Calculated properties

HfVN2 (I41/amd) by PBEsol+DMFT (remark: not the ground state) → computed band gap E$_g$ 0.0 eV
monoclinic ScInAu$_2$O$_6$ (P2/m, #10) by evGW0@r2SCAN → computed band gap E$_g$ 2.4 eV
YNiRh (P-6m2) by DFT (r2SCAN) → computed band gap E$_g$ 0.0 eV
tetragonal CaIrSn (P4/nmm, #129), under 1.5 GPa pressure by hybrid DFT (HSE06) → computed band gap E$_g$ 0.0 eV
tetragonal Y$_2$O$_2$Te (I4/mmm, #139), (110) biaxial strain, ε = -1.6% by DFT (r2SCAN) → computed band gap E$_g$ 1.4 eV
orthorhombic NiPdCu$_8$In$_2$ (Immm, #71) by HSEsol → computed band gap E$_g$ 0.0 eV
trigonal Ga$_2$Al$_2$N$_3$P (P3m1, #156), under 5 GPa pressure by hybrid DFT (HSE06) → computed band gap E$_g$ 0.0 eV
monoclinic LaSbO$_4$ (C2/c, #15), in the LaBiO$_4$ lattice by hybrid DFT (HSE06) → computed band gap E$_g$ 3.8 eV
GeSO (Cm) by DD-RSH-CAM+SOC → computed band gap E$_g$ 2.7 eV
tetragonal Zr$_4$CuPdAs$_6$ (I-42m, #121) by HISS → computed band gap E$_g$ 0.0 eV
cubic Ca$_2$ScAuO$_6$ (Fm-3m, #225) by hybrid DFT (HSE06) → computed band gap E$_g$ 3.6 eV
tetragonal GaP (I4/m, #87), under 1 GPa pressure by SOGGA → computed band gap E$_g$ 0.0 eV; vs observed: GaP (phase not stated): band gap 2.26 eV (indirect, p-type)